## Sc3Mg12Si (#11)
r²SCAN results
volume: 22.7 Å³/atom

## Rh3GaSb (#187)
r²SCAN results
volume: 16.5 Å³/atom

## Pd3Cu21Ag2Au10 (#12)
r²SCAN results
shear modulus: 41 GPa
Young's modulus: 112 GPa

## CuCd2GaTe4 (#121)
HSE06+D3 results
calculated least direct gap: 1.51 eV
calculated band gap with spin-orbit coupling: 1.23 eV
density: 6.06 g/cm³
energy above competing phases: 22 meV/atom

## Ti6Sn3N4 (#187)
r²SCAN results
density: 6.56 g/cm³
cohesive energy: 5.64 eV/atom
states at Fermi level: 0.626 per eV per atom

## Al8OsW11O48 (#1)
r²SCAN results
density: 5.12 g/cm³
energy above competing phases: 30 meV/atom
cohesive energy: 6.34 eV/atom

## Zn2SCl2 (I-4m2)
r²SCAN results
formation energy: -1.21 eV/atom

## cinnabar (HgS) (#152)
r²SCAN+rVV10 results
formation energy: -0.24 eV/atom
measured: formation enthalpy -58.2 kJ/mol, or -0.302 eV/atom (α (cinnabar), 298 K)

## Sc3AlC3 (Pnma)
r²SCAN results
magnetic moment: 0.00 μB/atom

## HfFeSn (#216)
r²SCAN results
largest atomic moment: 2.04 μB
magnetisation: 0.35 T
size of the spin polarisation at Fermi level: 28 %

## LaCu3Al4O12 (#204)
r²SCAN results
bulk modulus: 227 GPa

## InAl2BO6 (#62)
r²SCAN results
volume: 9.3 Å³/atom

## InHf4S8 (#166)
r²SCAN results
magnetic moment: 0.00 μB/atom

## Nb5Pd4Au6 (P42/n)
r²SCAN results
volume: 16.8 Å³/atom

## Al3VO6(10-14) slab (#155)
r²SCAN+U results
surface energy: 1.68 J/m2

## Ti3O2N2 (#166)
r²SCAN results
density: 4.53 g/cm³
energy above competing phases: 86 meV/atom
cohesive energy: 6.64 eV/atom
states at Fermi level: 0.32 per eV per atom

## NdTaO4 (P21)
r²SCAN results
formation energy: -3.47 eV/atom

## BaNbBi (I4/mmm)
r²SCAN+rVV10 results
magnetic moment: 0.00 μB/atom

## Ca2Ag5 (Ibam)
r²SCAN results
volume: 21.7 Å³/atom

## Ag3Sn (Amm2), (100) surface, slab: large
BEEF-vdW, on RPBE's structures results
adsorption energy of S by BEEF-vdW: -0.38 eV

## Ta3GaN(1 3 1) slab (#63)
r²SCAN results
surface energy: 2.15 J/m2

## Zn2InGa2As3Te2 (C2)
r²SCAN+rVV10 results
magnetic moment: 0.00 μB/atom

## Ni43Au14BeSi (#143)
r²SCAN results
remark: the magnetic order is undecided
magnetic moment: 0.49 μB/atom

## HoHfPt6 (P4/mmm)
r²SCAN results
formation energy: -1.16 eV/atom